Simulation summary

r2SCAN predicts that the (102) surface of ThCuP2 [P4/nmm] (remark: on (102), nearest to P and Th) has a r2SCAN E_act for NH3_ads dissociation of 0.51 eV, a r2SCAN transition-state energy for NH3 dissociation of -0.57 eV and an EFS(NH3 dissociation, adjacent fragments, r²SCAN) of -1.94 eV.